Calculated properties

| formula | space group | case | method | remark | result |
|---|---|---|---|---|---|
| cubic ScRu$_{3}$C | Pm$\bar{3}$m, No. 221 | - | optB86b-vdW | - | density of states within about 0.2 eV of the Fermi level 0.719 states/eV per atom |
| rhombohedral Ge$_{3}$S$_{2}$SeTe$_{3}$ | R3, No. 146 | - | rVV10 | - | lowest optical phonon at the zone centre (negative if imaginary) -58.17 cm⁻¹ |
| monoclinic BaSiS$_{3}$ | C2/m, No. 12 | - | hybrid DFT (HSE06) | - | formation energy -1.47 eV/atom |
| Ti2PtRuSi2 | Pmn21 | - | DFT (r2SCAN) | - | formation energy -0.97 eV/atom |
| tetragonal RhCu$_{4}$ | I4/m, No. 87 | - | DFT (PBEsol) | - | volume 11.9 Å³/atom |
| rhombohedral B$_{2}$NP | R3m, No. 160 | -0.75% biaxial strain in the (0001) plane | GFN1-xTB (tight binding) | - | volume 8.8 Å³/atom |
| tetragonal Ti$_{3}$MoCu$_{2}$ | P4/mmm, No. 123 | - | WC | - | density of states within about 0.2 eV of the Fermi level 1.177 states/eV per atom |
| rhombohedral Sc$_{2}$SnSb | R$\bar{3}$m, No. 166 | on the lattice of Sc2SnAs | DFT (r2SCAN) | - | mean distance to the nearest neighbour 2.829 Å; mean distance from the Sb site to its 6 nearest neighbours 2.806 Å |
| orthorhombic K$_{2}$TiO$_{3}$ (potassium metatitanate) | Imm2, No. 44 | - | hybrid DFT (HSE06) | - | calculated smallest direct gap 4.999 eV |
| orthorhombic La$_{2}$CuC | Immm, No. 71 | - | DFT (PBEsol) | - | Poisson's ratio (Hill average) 0.301; longitudinal speed of sound in a polycrystal 3.323 km/s; transverse speed of sound in a polycrystal 1.774 km/s; elastic Debye temperature 203.9 K |
| orthorhombic Ti$_{3}$Ru | Immm, No. 71 | +2% biaxial strain in the (001) plane, other dimensions held | PET-MAD-S 1.6 (machine-learned potential) | - | lowest optical phonon at the zone centre (negative if imaginary) 170.5 cm⁻¹ |
| Cs2MgH4 | I4/mmm | - | hybrid DFT (HSE06) | - | calculated band gap 3.96 eV |
| trigonal AgTlGeCl$_{6}$ | P312, No. 149 | - | DFT (PBEsol) | - | calculated band gap 1.11 eV |
| M-yttrium tantalate | - | - | DFT (r2SCAN) | - | bulk modulus 164 GPa |
| Be2F3I | Cm | - | PET-MAD-S 1.6+D3(BJ) (machine-learned potential) | - | volume 18.9 Å³/atom |
| wurtzite SiGe | P63mc | +1.2% biaxial strain in the (0001) plane | DFT (PBEsol) | - | energy relative to the unstrained cell 3.741 meV/atom; mean in-plane stress, positive in tension 2.317 GPa |
| fluorite-type nickel disilicide | - | +2.4% biaxial strain in the (111) plane | hybrid DFT (HSE06) | - | calculated band gap 0.00 eV |
| 2H-NbS2 | P63/mmc | +4.5% shear strain between [1-100] and [0001] | DFT-LDA | - | density of states within about 0.2 eV of the Fermi level 0.854 states/eV per atom; energy relative to the unstrained cell 2.472 meV/atom; shear stress 0.942 GPa |
| rhombohedral SrCu$_{2}$Ge | R$\bar{3}$m, No. 166 | on the lattice of SrCu2Sn | DFT (r2SCAN) | - | resistivity from phonons at 300 K (in the basal plane) 28.44 μΩ cm; resistivity from phonons at 300 K (along c) 90.65 μΩ cm; electron-phonon coupling constant λ 0.479; electrons' mean free path at 300 K 6.613 nm |
| MnFe2In3 | Cmmm | - | MACE-MPA-0 (machine-learned potential) | - | volume 16.9 Å³/atom |
| RbAuC2 | P4/mmm | - | DFT (r2SCAN) | - | formation energy 0.06 eV/atom |
| rhombohedral Ta$_{2}$W$_{4}$Nb | R$\bar{3}$m, No. 166 | - | optB88-vdW | doubtful: it includes the strain energy of another functional's geometry | formation energy -0.08 eV/atom |
| monoclinic Li$_{2}$SnPbSe$_{3}$ | Cm, No. 8 | - | TPSS | - | formation energy -0.84 eV/atom |
| hexagonal Nb$_{3}$C$_{2}$P | P6$_{3}$/mmc, No. 194 | - | PET-MAD-S 1.6 (machine-learned potential) | - | elastic constant C44 168.3 GPa; Poisson's ratio (Hill average) 0.254; longitudinal speed of sound in a polycrystal 7.407 km/s; transverse speed of sound in a polycrystal 4.256 km/s; elastic Debye temperature 600.1 K |